Computed values

When interstitial N in BN in F-43m (charge +1, spin 1, about D2d symmetry, nucleus: B with 4 N at 1.55 to 1.56 Å, 6.04 Å from the atom with the most spin, mean of 8 alike) is calculated with r2SCAN on HSE06 geometries (remark: in a test radical the isotropic part was over 25% off the all-electron value), the isotropic ¹¹B hyperfine coupling a is 1.09 MHz and the axial ¹¹B hyperfine coupling b (A∥ = a + 2b) is 0.08 MHz.